DFT results

Pb$_{3}$CuNb$_{12}$ (Fm-3, cubic) by HSE06 => calculated energy band gap 0.00 eV
(010)-oriented MoFeCa$_{2}$O$_{6}$ surface (P2$_{1}$/c, monoclinic), 5.5 Å thick layer by r2SCAN => electron affinity χ 3.16 eV
Ru$_{6}$TiScB (F-43m, cubic) by SOGGA => average volume per atom 13.4 Å3/atom
Tl2SeI4 (I4/mmm), (101) surface, 11.7 Å film by LDA => calculated energy band gap 1.26 eV
CuBa$_{2}$Si$_{2}$O$_{7}$ (P-42$_{1}$m, tetragonal), point defect Sb$_\text{Si}$, 1 out of 8 by PBEsol => calculated max. energy gap near E$_{F}$ 1.603 eV, calculated E$_{LUMO}$ − E$_{HOMO}$ 0.000 eV
BiCu$_{2}$AgF$_{8}$ (I422, tetragonal), point defect Cr$_\text{Cu}$, 1 out of 4 by HISS (remark: doubtful) => calculated max. energy gap near E$_{F}$ 3.112 eV
SnTiZr$_{2}$S$_{8}$ (P2/m, monoclinic), point defect As$_\text{S}$ (site 2 of 4), 1 out of 16 by rVV10 => density of states within about 0.4 eV of the Fermi energy 0.303 states/eV per atom
La4PdAg3 (Pmm2), neutral Ag vacancy (site 3 of 3), 32-atom cell, from the pure elements by PBEsol => ΔE$_{f}$ 1.19 eV
PdRhYCa (F-43m, cubic), neutral point defect V$_\text{Ca}$, 32 atoms/cell by vdW-DF2 => density of states within about 0.4 eV of the Fermi energy 0.484 states/eV per atom
NbCs$_{3}$Po$_{4}$ (I-43m, cubic) by MS0 => average volume per atom 52.1 Å3/atom
(101)-oriented Z-phase CrNbN surface, 5.5 Å thick layer by r2SCAN => work function Φ 4.22 eV
(001)-oriented VP$_{4}$ surface (C2/m, monoclinic), 9.8 Å thick layer by LDA => calculated energy band gap 0.00 eV
AlScCl$_{6}$ (R3, rhombohedral) by LAK => electron band mass 2.35 m_0
InGaAsSb (P1) by GAM => calculated E$_{LUMO}$ − E$_{HOMO}$ 0.000 eV
(11-20)-oriented Zn$_{3}$HgS$_{3}$Se surface (R3m, rhombohedral), 5.9 Å thick layer by r2SCAN => VBM depth below vacuum 6.08 eV
Ti3B4 (C2/m), In substituting for Ti (7-fold site), 1 in 15 by r2SCAN => density of states within about 0.4 eV of the Fermi energy 0.336 states/eV per atom
(010)-oriented HgCd$_{2}$S$_{3}$ surface (Cmc2$_{1}$, orthorhombic), 10.8 Å thick layer by vdW-DF2 (remark: doubtful: it includes the strain energy of another functional's geometry) => surface energy σ 0.40 J/m2
Hf$_{2}$Si (P-62m, hexagonal) by r2SCAN => formation energy per atom -0.71 eV per atom [measured: Hf2Si (I4/mcm): formation enthalpy -190 kJ/mol (298 K)]
(11-20)-oriented GaZnAu$_{6}$Ba$_{2}$ surface (R-3m, rhombohedral), 10.3 Å thick layer by N12 (remark: doubtful: it includes the strain energy of another functional's geometry) => surface energy σ 0.53 J/m2
ordered Sn$_{0.1875}$Si$_{0.8125}$ (R3m, rhombohedral), neutral point defect V$_\text{Sn}$ (site 2 of 3), 48 atoms/cell by LDA => calculated E$_{LUMO}$ − E$_{HOMO}$ 0.000 eV
Zn$_{6}$S$_{5}$Se (P31m, trigonal) by sX-LDA => calculated max. energy gap near E$_{F}$ 2.963 eV, calculated E$_{LUMO}$ − E$_{HOMO}$ 2.963 eV
InAuTe$_{2}$ (Pbcn, orthorhombic), neutral point defect V$_\text{Au}$, relative to the pure elements, supercell of 32 atoms by r2SCAN+D3(BJ)-ATM (remark: doubtful) => ΔE$_{f}$ 0.68 eV
Pt2AuCu (R-3m), (10-10) surface, 8.0 Å film by EAM (force field) => surface energy σ 1.90 J/m2
CuNiTa (P-6m2, hexagonal) by HSEsol => density of states within about 0.2 eV of the Fermi energy 0.534 states/eV per atom, average band velocity magnitude at E$_{F}$ 6.126 10⁵ m/s